Computed values

bare Cu(111) surface versus a methylated amorphous SiO2 surface used to model SiOCH, with 2.8 Si-CH3 and 1.4 OH per nm², initial uptake of bis(ethylcyclopentadienyl)ruthenium after the inhibitor 2,2,6,6-tetramethyl-3,5-heptanedione (enol) (100 Pa; a full layer wherever it stays), precursor at 10 Pa by transition-state theory on optB88-vdW//r2SCAN+rVV10 (no better than guessing on published processes) (remark: r2SCAN+rVV10 missed its lab check on sticking probabilities; first steps on ideal surfaces, not a film's selectivity; one patch of a glass that a learned potential made; the slab may have a lower form; this approach missed its lab check on selectivity; uptake on Cu(111) may be too high; uptake on SiOCH may be too high) => log10 uptake rate on Cu(111) minus log10 uptake rate on SiOCH at 250 °C 4.4